crystal	case	theory	remark	nearest-neighbour O_ads–Ir_surf distance [Å]	d_max(O-H) within the adsorbate [Å]
adsorbed H₂O on Ir(211) with preadsorbed F at 12.8 atoms/nm²	periodic surface cell of 1.09 square nanometres	rev-vdW-DF2	the layer rearranges into a higher form than its reference, and a lower one may exist	2.12	1.01